GGA-PBEsol predicts that LaMgPd(21-31) in P-62m has a γ_surf of 1.06 J/m2.
r²SCAN gives C2NaNi in Amm2 a theoretical density of 3.47 g/cm3, an E_compound − E_competing phases of 315 meV per atom, an energy of cohesion of 4.93 eV/atom and a Fermi-level density of states of 0.48 per eV per atom.
r²SCAN predicts that the (10-1) surface of Zr4Ta2C5 in C2/m has a γ_surf of 1.99 J/m2.
r²SCAN gives C4Ca3Co(1 1 1) in C2/m (no spin) a γ_surf of 0.78 J/m2.
r²SCAN gives GeMgMn in P4/nmm a theoretical density of 4.79 g/cm3, an E_compound − E_competing phases of -36 meV per atom, an energy of cohesion of 3.24 eV/atom and a Fermi-level density of states of 0.29 per eV per atom.
GGA-PBEsol gives the (10-10) surface of Zr2PbC in P63/mmc a γ_surf of 1.63 J/m2.
HSE predicts that BeKO4P in Pna2_1 has a calculated E_g of 7.21 eV.
RPBE predicts that GeIn2S(1 1 0) in I-42d (remark: relaxed again to a volume 8% larger than its try's) has an adsorption energy of atomic carbon at the GGA-RPBE level of 3.79 eV.